Compound; Space group; Method; Result
trigonal CuFeNaSeTe; P3m1, trigonal; DFT (PBEsol); "density 5.510 g/cm³; mean distance to the nearest neighbour 2.595 Å; lattice constant a 4.013 Å; lattice constant c 22.62 Å; mean distance from the Fe site to its first shell of neighbours 2.595 Å"
orthorhombic Al₂NZr; Cmmm, orthorhombic; DFT (PBEsol); "density 4.794 g/cm³; mean distance to the nearest neighbour 2.095 Å; lattice constant a 4.645 Å; lattice constant b 8.007 Å; lattice constant c 2.966 Å; mean distance from the Al site to its 2 nearest neighbours 2.019 Å"